Sn2Cu4Te5S (P1, no. 1) by SevenNet-0 (machine-learned potential) => Voigt–Reuss–Hill shear modulus 9.15 GPa, Young's modulus (Voigt–Reuss–Hill average) 25.72 GPa, ω_max(Γ) of the simulation cell 276.3 1/cm, Cu2SnS3–Cu2SnTe3 mixing energy (Cc endmembers as reference) 9.422 meV atom⁻¹, polycrystalline Poisson's ratio ν (Hill average) 0.405, aggregate compressional wave velocity VP 3.149 km s⁻¹